First-principles data

HfSe$_2$, 2D form, bilayer, one layer rotated by 180°, Se directly above Hf
functional: optB86b-vdW
computed smallest direct gap: 1.036 eV

Bi$_2$Te$_3$, 2D form, 180°-twisted bilayer with Te directly above non-interfacial Te
functional: LDA
computed smallest direct gap: 0.594 eV